Simulation summary

TaCo5Cu2 in I4/mmm / BEEF-vdW / calculated Eg 0.00 eV
BaRhZn2 in R3m, (11-20) surface, 8.7 Å thick layer / SG4 / mean density of states in a window of roughly ±0.2 eV centred on EF 0.483 states/eV per atom
AcCuF6 in R-3m, (11-20) surface, 10.7 Å thick layer / r2SCAN / ionisation energy 9.23 eV
TiSnSe4 in P-3m1, Al_Sn defect, site fraction 1/6 / PET-MAD-S 1.6+D3(BJ) (machine-learned potential) / ΔE_sub -0.90 eV
SrCo2PAs in I4mm, (1 0 0) surface, 7.6 Å thick layer / PBEsol / mean nearest-neighbour (NN) spacing 2.355 Å / distance between the top and bottom atomic planes of the slab 6.263 Å / shortest nearest-neighbor distance 2.095 Å
Ca3Mg4La in P4/mmm, (110) surface, 5.5 Å film / r2SCAN (remark: doubtful) / mean density of states in a window of roughly ±0.2 eV centred on EF 0.830 states/eV per atom
In3Ga2P4Sb in P1, Ga_i^{0} defect, 40-atom supercell, referenced to the pure elements / mBEEF (remark: doubtful: it includes the strain energy of another functional's geometry) / formation enthalpy 2.73 eV
Mg2Ir2Ga in P4/mbm / mBEEF / mean density of states in a window of roughly ±0.4 eV centred on EF 0.227 states/eV per atom
NbVCrCo in I4/mmm / PBEsol / E_f -0.04 eV/atom
In3Al2AsSb4 in I-4m2, (1 0 0) surface, 6.7 Å thick layer / r2SCAN / specific surface energy 0.54 J/m²
Pb3SnS4 in Amm2, S_Pb^{0} defect (site 1 of 2), supercell of 24 atoms / TASK / total magnetic moment per cell 2 μB / max. atomic spin moment ms 0.587 μB
Hf12Al3Sn in P4/mmm, V_Hf^{0} defect (site 1 of 5), supercell of 32 atoms / r2SCAN / average outward movement of the atoms coordinating the defect site -0.043 Å / largest atomic shift in the host crystal 0.106 Å
InGa2P2Sb in Cm, In_Ga^{0} defect (next to 2 P and 2 Sb), 36-atom supercell, referenced to the pure elements / r²SCAN+D3(BJ) / formation enthalpy 0.41 eV
Ba2Zn3In4Ga in C222 / OFR2 / mean density of states in a window of roughly ±0.4 eV centred on EF 0.383 states/eV per atom
pyrite-type GeN2 in Pa-3, (1 1 0) surface, 9.9 Å thick layer / WC / calculated Eg 0.00 eV
Zn3TaNb2F18 in Immm / PET-MAD-S 1.6 (machine-learned potential) / cell volume per atom 16.0 Å3/atom